Calculated properties

| Compound | Symmetry | Case | Method | Remark | Result |
|---|---|---|---|---|---|
| MgVO3 | Cmcm | Ir substituting for V, 1 in 6 | DFT-r2SCAN | - | cell spin magnetic moment 4 Bohr magnetons; largest local spin magnetic moment μ_spin 0.784 Bohr magnetons |
| orthorhombic In2PAs | I212121 | Hg atom occupying an In lattice site (site 2 of 3), 1 in 16 | DFT-HSE06 | doubtful | cell spin magnetic moment 0.000 Bohr magnetons; largest local spin magnetic moment μ_spin 0.000 Bohr magnetons |
| chalcopyrite ZnSiAs2 | I-42d | Hf atom occupying a Zn lattice site, 25% Hf | r2SCAN+rVV10 | doubtful: the moment doesn't fit the electron count, so bands are partly filled on this k-mesh | cell spin magnetic moment 1.458 Bohr magnetons; largest local spin magnetic moment μ_spin 0.566 Bohr magnetons |
| orthorhombic ZnSiN2 | - | Ru atom occupying a Zn lattice site, 12.5% Ru | AM05 | - | cell spin magnetic moment 2 Bohr magnetons; largest local spin magnetic moment μ_spin 1.307 Bohr magnetons |
| α-NdB3O6 | - | La atom occupying a Nd lattice site, 1 in 4 | PBEsol+SOC | doubtful | cell spin magnetic moment 8.867 Bohr magnetons; largest local spin magnetic moment μ_spin 2.781 Bohr magnetons; largest orbital moment magnitude on any atom 1.810 Bohr magnetons |
| FeSO4 | Pnma | Al substituting for Fe, 1 in 8 | DFT-PBEsol | - | cell spin magnetic moment 27 Bohr magnetons; largest local spin magnetic moment μ_spin 3.397 Bohr magnetons |
| rhombohedral PbGe2Br6 | R-3m | neutral vacancy on the Ge sublattice, 36-atom cell | rVV10 | doubtful: the moment doesn't fit the electron count, so bands are partly filled on this k-mesh | cell spin magnetic moment 1.556 Bohr magnetons; largest local spin magnetic moment μ_spin 0.142 Bohr magnetons |
| tetragonal YNbO4 | I41/a | Te atom occupying a Nb lattice site, 10% Te | r2SCAN+rVV10 | - | cell spin magnetic moment 1 Bohr magnetons; largest local spin magnetic moment μ_spin 0.167 Bohr magnetons |